r2SCAN molecular dynamics run on AlN(0001) with NH2 on three in four of the top Al atoms and NH3 on the rest, one impact of a neutral 25 eV Ar atom, incident along the normal, on a line that passes 0.88 Å from H 0.5 Å above the top and 0.77 Å from H 0.3 Å above the top, slab at 0 K (remark: not checked against measurements; one trajectory, not a mean) finished: number of the slab's bonds left broken = 0.00
r2SCAN molecular dynamics run on fluorinated monoclinic HfO2(-111), with 18.3 F per nm², one impact of a neutral 75 eV Ar atom, incident along the normal, aimed at a point 0.1 Å from the highest atom, which is F, on a line that passes 0.08 Å from F 1.8 Å above the top and 0.69 Å from Hf at the top, slab at 0 K (remark: not checked against measurements; one trajectory, not a mean) finished: number of the slab's bonds left broken (between the atoms that remain, after relaxing) = 20, number of new bonds in the slab (between the atoms that remain, after relaxing) = 11
r2SCAN molecular dynamics run on Mo(110)-(2×1)-O, 0.5 ML O in threefold hollow sites, one impact of a neutral 25 eV Ar atom, θ = 0°, impact point 0.1 Å from the topmost atom, O, trajectory 0.10 Å from O sitting 1.1 Å above the top and 1.65 Å from top-level Mo, T = 0 K (remark: not checked against measurements; one trajectory, not a mean) finished: number of the slab's bonds left broken (between the atoms that remain, after relaxing) = 3, number of new bonds in the slab (between the atoms that remain, after relaxing) = 3
r2SCAN molecular dynamics run on uncovered TiN(100) substrate, one impact of a neutral 25 eV Ar atom, normal incidence, impact parameter 1.08 Å to a topmost N and 1.12 Å to Ti at 0.2 Å below the top, T = 0 K (remark: not checked against measurements; one trajectory, not a mean) finished: number of the slab's bonds left broken = 0.00